Simulation summary

Formula & Space group & Case & Functional & Remark & Result & expt. \\
\hline
titanium & No. 191 & - & LDA & doubtful: the average over energy may be far from the value at the Fermi level itself, and can even change the other way & density of electronic states g(E) within roughly 0.4 eV on either side of the Fermi level 1.218 states/eV per atom & - \\
ordered Hf0.25Zr0.75S2 & No. 10 & selenium atom occupying a sulfur lattice site (site 2 of 4), 1/24 substitution & B3LYP & - & computed largest gap near EF 2.110 eV; computed HOMO-LUMO energy gap ΔEHL 2.110 eV & - \\
ordered AgTe0.5S0.5(100) surface & No. 36 & 11.1 Å thick film & r2SCAN+rVV10 & - & E_vac − E_CBM 4.45 eV & - \\
Pt2AuCuPd4 & No. 139 & - & EAM (force field) & - & θD^el 264.1 K & - \\
Nb4AsP3 & Pmm2 & neutral Nb vacancy (site 6 of 6), 32-atom cell, from the pure elements & PBEsol & - & formation energy E_f 4.75 eV & - \\
RbH4VO2F4 & C2/c & neutral O vacancy, 24-atom cell & sX-LDA & - & computed HOMO-LUMO energy gap ΔEHL 4.548 eV; total magnetic moment per cell 4 μ_B; maximum spin magnetic moment on a single atom 1.938 μ_B & - \\
Ta & Im-3m & (311) surface, 4.5 Å film & HSE06 & - & computed VBM–CBM gap 0.00 eV & bulk Ta (Im-3m): band gap = 0 eV (a metal, no gap) \\
CdSn5Se6 & No. 12 & - & PET-OMat-S (machine-learned potential) & - & ΔHf -0.44 eV/atom & - \\